Crystal & Symmetry & System & Theory & Volume [Å³ per atom] \\
\hline
intermetallic Fe$_{2}$Co$_{5}$Ni & I4/mmm & -1% uniaxial strain along [001] & EAM (force field) & 11.2 \\